Calculated properties

| Crystal | Space group | Theory | Result |
|---|---|---|---|
| cubic TiNiPtGa | F-43m | r2SCAN | reflectance (450 nm) 47 %; reflectance (550 nm) 48 %; reflectance (633 nm) 45 %; reflectance (650 nm) 44 % |
| triclinic Mn3Fe2Sn(PO4)6 | P1 | r2SCAN+U | elastic constant (C24) -5.8 GPa; elastic constant (C25) 9.9 GPa; elastic constant (C26) 10.3 GPa; elastic constant (C34) -9.8 GPa; elastic constant (C35) 15.6 GPa; elastic constant (C36) 2.8 GPa |
| Mg2Pt3Si2 | R3m | r2SCAN | reflectance (450 nm) 37 %; reflectance (550 nm) 53 %; reflectance (633 nm) 59 %; reflectance (650 nm) 60 % |
| rhombohedral BaSrPdCu | R3m | r2SCAN+rVV10 | shear modulus 9.2 GPa; Young's modulus 24.5 GPa; Poisson ratio 0.33; density 4.85 g/cm³; hydrostatic bulk modulus 21.9 GPa; universal anisotropy index 3.1 |